Calculated properties

formula  symmetry  theory  mean electron mass [m_e]
NaCs₃Se₄  Immm  DFT-r2SCAN  0.39